AlH2I adsorbed on Al-terminated NiAl(100) / detailed balance with unit sticking on optB88-vdW//rev-vdW-DF2 (remark: the same calculation in rev-vdW-DF2 missed its lab check on binding energies) / log10(k$_{d}$/s⁻¹) for desorption at 200 °C: -11.8 / log10(k$_{d}$/s⁻¹) for desorption at 300 °C: -6.7 / log10(k$_{d}$/s⁻¹) for desorption at 400 °C: -3.2
tungsten trioxide (P2$_{1}$/c), Cd substitutional on W / r2SCAN with HSE06 band edges / minimum stable charge state: -4 e
pristine ZrN(100) surface, etch step CH3F(g) → CH3 (on 1 Zr) + F (on 1 Zr) (CH3F breaking its C-F bond), surface area of 1.36 nm² per cell / r2SCAN+rVV10 / Bader charge of the reacting C atom at the transition state: 0.17 e / Bader charge of the reacting F atom at the transition state: -0.66 e
rutile (titanium dioxide), interstitial H atom next to an Al substitutional on Ti, charge -1, spin 1/2, about C1 symmetry, nucleus: Ti with 6 O at 1.97 to 2.04 Å, with the most spin / DD-PBE0 on HSE06 geometries (remark: not checked against measurements) / quadrupole coupling constant eQV_zz/h for titanium-47: 20.7 MHz
HZO (Pc), Ta substitutional on Hf next to an Al substitutional on Zr, ordered alloy, lowest-energy configuration for each charge state / r2SCAN (remark: not checked against measurements) / lowest eigenvalue of the elastic dipole tensor in charge state -2, with the Fermi level at the VBM (positive for lattice expansion): -4.9 eV / middle eigenvalue of the elastic dipole tensor, charge state -2, E$_{F}$ at the valence band maximum (positive for lattice expansion): 0.2 eV / highest principal component of the elastic dipole tensor, P$_{max}$ (charge state -2, Fermi level at the valence band maximum, positive for expansion of the host): 9.7 eV
N-adsorbed Si(100) (θ = 10.2 N/nm², clean starting surface: p(2×2), buckled dimers), surface area of 1.18 nm² per cell / RPBE//r2SCAN+rVV10 (remark: a rebuilt layer, which a real surface needn't reach; r2SCAN+rVV10 missed its lab check on level shifts) / ΔE$_{vac}$ vs. the unmodified surface (referenced to the potential deep in the slab): 0.11 eV
amorphous indium zinc oxide with an atomic In:Zn ratio of 1:3, In atom (bonded to 6 O at 2.10 to 2.51 Å), non-defective cell, melt-quench realization 6 / r2SCAN (remark: such values missed their lab check, which had only other elements; a learned potential made the glass) / ¹¹⁵In nuclear quadrupole coupling constant (C_Q): 231 MHz / EFG asymmetry parameter η: 0.25
MgZn$_{7}$Se$_{8}$ (F-43m), interstitial Pt atom, ordered compound, μ$_{i}$ set to the pure elements / r2SCAN with HSE06 band edges (remark: a lower state may be missing; not checked against measurements) / defect formation enthalpy with the Fermi energy at midgap: 2.04 eV / favoured charge state with the Fermi energy at the middle of the band gap: 0.00 e
an extra Rh atom in amorphous MgSiO3, charge +2, Fermi level at mid-gap, mean over cells' lowest sites / r2SCAN+rVV10 on r2SCAN geometries (remark: not checked against measurements; a learned potential made the glass; the glass settled further in some cells) / dissolution energy relative to bulk Rh: 3.69 eV / E$_{sol}$ vs. isolated Rh atom: -2.10 eV
•C≡C3 dangling-bond defect centered on a top-layer Si site near the SiO$_{2}$/4H-SiC{0001} interface (model 4), 0.9 Å into the 4H-SiC from interface 1, the Si face, (0001), of 4H-SiC against SiO2, total charge 0, reaction: C-H + NH3 → C-NH2 + H2 / r2SCAN+rVV10 (remark: one path at one site in one model; the bonds that change differ from those named; not checked against measurements) / reactant-state energy measured from the neutral passivated site and a gas-phase NH$_{3}$ molecule at infinite separation: 0.00 eV / saddle-point energy measured from the neutral passivated site and a gas-phase NH$_{3}$ molecule at infinite separation: 3.79 eV / FS energy vs. lone neutral passivated center and NH$_{3}$(g): 0.89 eV
PtAl (P2$_{1}$3), unsupported 3.9-nm-thick nanosheet with (100) faces, made, 32-atomic-layer slab, Al/Pt termination on both sides, each cleaved 0.92 Å above the next Al/Pt layer, in-plane current along the more conductive <100> direction at 300 K, from atomic-sphere projections / r2SCAN / layer-resolved ballistic conductance fraction (layer 13 from the top, mixed Al–Pt plane): 2.3 % / layer-resolved ballistic conductance fraction (layer 14 from the top, mixed Al–Pt plane): 2.6 % / layer-resolved ballistic conductance fraction (layer 15 from the top, mixed Al–Pt plane): 2.5 % / layer-resolved ballistic conductance fraction (layer 16 from the top, mixed Al–Pt plane): 2.7 % / layer-resolved ballistic conductance fraction (layer 17 from the top, mixed Al–Pt plane): 2.5 % / layer-resolved ballistic conductance fraction (layer 18 from the top, mixed Al–Pt plane): 2.7 %
In-doped polar orthorhombic HfO$_{2}$ (Pca2₁) with In on 6.25% of cation sites and charge-compensating vacancies on 1.56% of O sites, (111) film with ε$_{xx}$ = ε$_{yy}$ = +2% in the film plane, one Hf$_{30}$In$_{2}$O$_{63}$ SQS supercell, homogeneous reversal via space group Pbcm, O atoms traversing the cation planes / r2SCAN+rVV10 / mean anion–cation relative displacement: 0.753 Å / average dynamical charge per anion along the switching path: -2.05 e
H loss from SiH$_{3}$Cl* to give SiH$_{2}$Cl* and H* on the Si-terminated (112) facet of tetragonal-phase WSi$_{2}$ already carrying 16.9 F adatoms per nm², in-plane cell area 1.24 nm² / harmonic transition-state theory on r2SCAN+rVV10//rev-vdW-DF2 (remark: the same calculation in rev-vdW-DF2 missed its lab check on clean surfaces' barriers; the layer has a lower arrangement that the search missed; the barrier may be too high, as the path starts above the reactants' lowest state; the surface itself rearranges; the layer rearranges into a higher form than its reference, and a lower one may exist; may include a further rebuilding of the surface) / log10 of the unblocked reaction probability per gas-surface encounter at 300 °C (no blocking by the layer): -22.6
NH$_{2}$/NH-terminated β-Si$_{3}$N$_{4}$(0001) with 6.0 NH$_{2}$ nm⁻² and 6.0 NH nm⁻², C atom (in a molecule with no bond to the surface; bonded to 3 H and N; one of 10 alike) of intact adsorbed Ta(NMe2)5, surface coverage 0.67 nm⁻² / r2SCAN ΔSCF on r2SCAN+rVV10 geometries (remark: its lab check passed, but had no case like this) / E$_{B}$(C 1s) (adsorbate-free surface E$_{vac}$ = 0, calibrated to one experimental line): 289.95 eV
cubic yttrium oxide, interstitial H atom next to a Ca substitutional on Y, charge 0, on the Y site with 6 O at 2.28 Å, atom: Y with 6 O at 2.23 to 2.34 Å and 1 H at 2.36 Å, 2.4 Å from the defect / PBEsol ΔSCF on r2SCAN geometries (remark: such values missed their lab check, which had only other elements) / Y 3d BE shift referenced to the same crystallographic site in the pristine host: 0.06 eV / Y 3d core-level binding energy shift relative to the average over Y sites in the perfect crystal: 0.03 eV
hydroxylated α-Al$_{2}$O$_{3}$(0001) surface with 15.3 nm⁻² of bridging OH, reaction O-Zr(NMe2)3* + H2O → O-Zr(NMe2)2(OH)* + HNMe2 (co-reactant's ligand exchange; following O-H* + Zr(NMe2)4 → O-Zr(NMe2)3* + HNMe2; the grafted Zr is bonded to one O and two OH of the surface), in-plane supercell area of 1.37 nm² / transition-state theory on r2SCAN+rVV10 (remark: this method missed its lab check on barriers; a lower path may exist) / log10(k/s⁻¹) for barrier crossing from an intermediate at 100 °C: 6.5 / log10(k/s⁻¹) for barrier crossing from an intermediate at 200 °C: 7.6 / log10(k/s⁻¹) for barrier crossing from an intermediate at 300 °C: 8.3 / log10(k/s⁻¹) for barrier crossing from an intermediate at 400 °C: 8.8
reaction Ru(EtCp)(dmpd)* → Ru(CH3C(CH)CHC(CH2)CH3)(EtCp)* + H* on Ru(10-15) precovered with 1.2 dmpd per nm², 1.69 nm² cell, dmpd: 2,4-dimethylpentadienyl / RPBE//rev-vdW-DF2 / transition-state energy referenced to the vapor-phase reactant: 2.08 eV / change in transition-state energy from the clean surface, with both energies relative to the gas: 3.25 eV
loss of H⁺ from the neutral complex [Ti(C$_{2}$H$_{4}$NO$_{2}$)$_{2}$(OH)$_{2}$] to give [TiO(C$_{2}$H$_{4}$NO$_{2}$)$_{2}$(OH)]⁻ in water, ligand, in any protonation state: glycinate / PBE0-D3(BJ)/SMD//B3LYP-D4 with no outer waters and a literature proton hydration energy (remark: the same calculation in ωB97M-V/SMD missed its lab check; the method's mean absolute error on like measurements is 4.1 log units) / acid ionization constant (pK_a) at 25 °C: 9.1
α-AlF3(01-12) with one added AlF3 unit, reaction Al* + 3 F* + N2H4(g) → AlF3(N2H4)(g) at the added Al atom (originally bonded to 5 F), 1.92 nm² cell / RPBE//r2SCAN+rVV10 (remark: not checked against measurements) / ΔE$_{overall}$ per atom removed: 0.36 eV
reaction Ti(N(CH3)2)3(Cp)* → Ti(cyclo[CCHCHCHCH])(N(CH3)2)3* + H* on Si-terminated C54-TiSi2(111) precovered with 7.7 CH3 per nm², in-plane cell area 1.82 nm² / harmonic transition-state theory on optB88-vdW//rev-vdW-DF2 (remark: the same calculation in rev-vdW-DF2 missed its lab check on clean surfaces' barriers; the surface itself rearranges; an adsorbed state may be short-lived; the barrier may be too high, as the path starts above the reactants' lowest state; the layer rearranges into a higher form than its reference, and a lower one may exist; may be too fast, as any rise to the separated fragments isn't counted) / log10 of the forward rate constant in s⁻¹ at 200 °C: -21.0 / log10 of the forward rate constant in s⁻¹ at 300 °C: -15.5 / log10 of the forward rate constant in s⁻¹ at 400 °C: -11.6
6-layer stack of BN in Ab Bc Ab Bc Ca Bc stacking, stacking sequence read from the bottom up, capital letters denote anions / optB86b-vdW (remark: not checked against measurements) / ⟨φ⟩_2 − ⟨φ⟩_1 (layer averages of the electrostatic potential at the atoms, numbered from the lowest layer): 156.9 mV / ⟨φ⟩_3 − ⟨φ⟩_2 (layer averages of the electrostatic potential at the atoms, numbered from the lowest layer): -133.2 mV / ⟨φ⟩_4 − ⟨φ⟩_3 (layer averages of the electrostatic potential at the atoms, numbered from the lowest layer): 141.0 mV / ⟨φ⟩_5 − ⟨φ⟩_4 (layer averages of the electrostatic potential at the atoms, numbered from the lowest layer): 138.6 mV / ⟨φ⟩_6 − ⟨φ⟩_5 (layer averages of the electrostatic potential at the atoms, numbered from the lowest layer): -156.9 mV
perovskite-type SrTiO$_{3}$ in which bismuth replaces 1 of the strontium atoms and scandium replaces 1 of the titanium atoms in 8 formula units, one quasi-random cell, stress-free, space group R3, pseudocubic axes a ≤ b ≤ c / PBEsol on r2SCAN+rVV10 geometries (remark: this method missed its lab check) / a-axis high-frequency permittivity ε$_{∞}$: 5.84 / clamped-ion permittivity along the b axis: 5.84 / ε$_{∞}$ along c: 5.84
bilayer of ZrSSe (Se-Zr-S from the bottom) on ZrSSe (S-Zr-Se from the bottom) sliding from AbC AcB to AbC BaC stacking, stacking sequence read from the bottom up, capital letters denote anions / LDA (remark: not checked against measurements; the LDA lacks long-range dispersion) / interlayer BE: 12.62 meV Å⁻²
a-InGaZnO (In:Ga:Zn = 3:1:1), Ga atom (neighbours O at 1.83, 1.88 and 1.88 Å; H at 1.63 Å; nearest metal Ga at 3.14 Å; 1.63 Å from the defect) at an O vacancy holding two H (charge 0; as two H on metals; the missing O was bonded to 2 In and 1 Ga; nearest metals In at 1.8 Å, Ga at 2.0 Å, In at 2.9 Å, Zn at 3.1 Å and In at 3.3 Å) / HSE06 ΔSCF on r2SCAN geometries (remark: not checked against measurements; a learned potential made the glass; includes a lasting rearrangement of the glass) / ΔBE(Ga 2p) relative to the Ga mean in the defect-free film: 0.44 eV